DFT results

Bi migration by the vacancy mechanism in Mo3Si (Pm-3n) (on Mo's site, paired with a vacancy of Mo) was studied in optB86b-vdW on r2SCAN geometries (remark: not checked against measurements; an upper bound; activation energies built on it missed their lab check), where its migration energy along [010] equals 3.54 eV, its upper bound on the migration barrier for three-dimensional diffusion equals 3.59 eV and its highest saddle-point energy for solute jumps, relative to the most stable solute–vacancy pair equals 2.07 eV.